Calculations on Sr3Al2As4 (C2/c) with r2SCAN+rVV10 yield an adhesion energy per unit area on Ag(001) calculated with r2SCAN+rVV10 of 1.05 J/m^2.
Calculations on orthorhombic SrBi₂Ta₂O₉ (Cmc2₁) with r2SCAN+rVV10 yield an adhesion energy per unit area on Ag(001) calculated with r2SCAN+rVV10 of 0.87 J/m^2.